First-principles data

Ti2WAgAl8 (No. 99), Ge_Al (next to 8 Al and 4 W), 1/16 substitution by MS0 (remark: doubtful: it includes the strain energy of another functional's geometry) => substitution energy 0.64 eV
V9W (P21/m), (010) surface, 6.3 Å film by PBEsol => surface energy 2.83 J/m²